[rSCAN] Ca2PtRhSi2 (P21/m), +0.75% biaxial strain in the (001) plane: density of states within about 0.4 eV of the Fermi level = 0.526 states/eV per atom